We ran r²SCAN's bands fitted to HSE06's (with spin-orbit coupling) on ScSI (Pmmn) and found that its band gap of the bands used, in HSE06 with spin-orbit coupling is 2.47 eV.

We ran r²SCAN's bands fitted to HSE06's (with spin-orbit coupling) on Cu2SiSe2S (#36) and found that its band gap of the bands used, in HSE06 with spin-orbit coupling is 1.87 eV.

When KLiZnO2 (#12) is calculated with r²SCAN's bands fitted to HSE06's (with spin-orbit coupling), the band gap of the bands used, in HSE06 with spin-orbit coupling is 3.90 eV.

We ran r²SCAN's bands fitted to HSE06's (with spin-orbit coupling) on BiIn3S6 (P21/m) and found that its band gap of the bands used, in HSE06 with spin-orbit coupling is 1.97 eV.

We ran r²SCAN's bands fitted to HSE06's (with spin-orbit coupling) on Sc2Se2S (#70) (temperature: 600, bands: hse06, carriers: electrons, doping: 19) and found that its band gap of the bands used, in HSE06 with spin-orbit coupling is 1.43 eV.

When MgCdZn2O4 (#121) is calculated with r²SCAN's bands fitted to HSE06's (with spin-orbit coupling), the band gap of the bands used, in HSE06 with spin-orbit coupling is 2.47 eV.

When Ba2ZnSb2 (#72) is calculated with r²SCAN's bands fitted to HSE06's (with spin-orbit coupling), the band gap of the bands used, in HSE06 with spin-orbit coupling is 0.60 eV.

We ran r²SCAN's bands fitted to HSE06's (with spin-orbit coupling) on AgGaTeSe (#24) and found that its band gap of the bands used, in HSE06 with spin-orbit coupling is 1.18 eV.

When CsNaGa2H8 (#148) is calculated with r²SCAN's bands fitted to HSE06's (with spin-orbit coupling), the band gap of the bands used, in HSE06 with spin-orbit coupling is 6.22 eV.

We ran r²SCAN's bands fitted to HSE06's (with spin-orbit coupling) on NaInSn2 (#19) (temperature: 300, bands: hse06, carriers: electrons, doping: 19) and found that its band gap of the bands used, in HSE06 with spin-orbit coupling is 0.45 eV.

We ran r²SCAN's bands fitted to HSE06's (with spin-orbit coupling) on K2HgSnSe4 (#121) and found that its band gap of the bands used, in HSE06 with spin-orbit coupling is 2.30 eV.

When rock-salt RbBr (Fm-3m) is calculated with r²SCAN's bands fitted to HSE06's (with spin-orbit coupling), the band gap of the bands used, in HSE06 with spin-orbit coupling is 5.27 eV.

We ran r²SCAN's bands fitted to HSE06's (with spin-orbit coupling) on CdInPS (#160) and found that its band gap of the bands used, in HSE06 with spin-orbit coupling is 1.49 eV.

We ran r²SCAN's bands fitted to HSE06's (with spin-orbit coupling) on AgCd2GaSe2S2 (#8) and found that its band gap of the bands used, in HSE06 with spin-orbit coupling is 0.96 eV.

When SrCaSn (Pnma) is calculated with r²SCAN's bands fitted to HSE06's (with spin-orbit coupling), the band gap of the bands used, in HSE06 with spin-orbit coupling is 0.64 eV.

We ran r²SCAN's bands fitted to HSE06's (with spin-orbit coupling) on chalcopyrite MgSiP2 (I-42d) and found that its band gap of the bands used, in HSE06 with spin-orbit coupling is 2.00 eV.

When Mg2CdTe3 (#44) (temperature: 600, bands: hse06, carriers: electrons, doping: 19) is calculated with r²SCAN's bands fitted to HSE06's (with spin-orbit coupling), the band gap of the bands used, in HSE06 with spin-orbit coupling is 2.42 eV.

When LiCuV2O6 (R3) (temperature: 300, bands: hse06, carriers: electrons, doping: 19) is calculated with r²SCAN's bands fitted to HSE06's (with spin-orbit coupling), the band gap of the bands used, in HSE06 with spin-orbit coupling is 1.70 eV.

We ran r²SCAN's bands fitted to HSE06's (with spin-orbit coupling) on Bi3ScSe6 (#11) and found that its band gap of the bands used, in HSE06 with spin-orbit coupling is 0.56 eV.

When Rb2Mg2S3 (#12) is calculated with r²SCAN's bands fitted to HSE06's (with spin-orbit coupling), the band gap of the bands used, in HSE06 with spin-orbit coupling is 3.33 eV.

We ran r²SCAN's bands fitted to HSE06's (with spin-orbit coupling) on K2ZrSe3 (#36) and found that its band gap of the bands used, in HSE06 with spin-orbit coupling is 2.25 eV.

We ran r²SCAN's bands fitted to HSE06's (with spin-orbit coupling) on La3InO6 (#36) and found that its band gap of the bands used, in HSE06 with spin-orbit coupling is 4.24 eV.

We ran r²SCAN's bands fitted to HSE06's (with spin-orbit coupling) on RbLaS4 (#125) (temperature: 900, bands: hse06, carriers: holes, doping: 19) and found that its band gap of the bands used, in HSE06 with spin-orbit coupling is 2.31 eV.

We ran r²SCAN's bands fitted to HSE06's (with spin-orbit coupling) on ZnInGaO4 (#160) and found that its band gap of the bands used, in HSE06 with spin-orbit coupling is 3.00 eV.

We ran r²SCAN's bands fitted to HSE06's (with spin-orbit coupling) on MgHgCd2Se4 (#121) and found that its band gap of the bands used, in HSE06 with spin-orbit coupling is 1.50 eV.

We ran r²SCAN's bands fitted to HSE06's (with spin-orbit coupling) on MgCd2S3 (#36) and found that its band gap of the bands used, in HSE06 with spin-orbit coupling is 2.96 eV.

We ran r²SCAN's bands fitted to HSE06's (with spin-orbit coupling) on hexagonal Mg3BN3 and found that its band gap of the bands used, in HSE06 with spin-orbit coupling is 2.59 eV.

When epsilon-Ag2V4O11 is calculated with r²SCAN's bands fitted to HSE06's (with spin-orbit coupling), the band gap of the bands used, in HSE06 with spin-orbit coupling is 1.87 eV.

We ran r²SCAN's bands fitted to HSE06's (with spin-orbit coupling) on α-BiB3O6 (#5) and found that its band gap of the bands used, in HSE06 with spin-orbit coupling is 4.85 eV.

We ran r²SCAN's bands fitted to HSE06's (with spin-orbit coupling) on SrIn2As2 (#10) and found that its band gap of the bands used, in HSE06 with spin-orbit coupling is 0.81 eV.

When ZnBeGe2N4 (#82) is calculated with r²SCAN's bands fitted to HSE06's (with spin-orbit coupling), the band gap of the bands used, in HSE06 with spin-orbit coupling is 3.82 eV.

We ran r²SCAN's bands fitted to HSE06's (with spin-orbit coupling) on SrAg2GeSe4 (#23) and found that its band gap of the bands used, in HSE06 with spin-orbit coupling is 0.78 eV.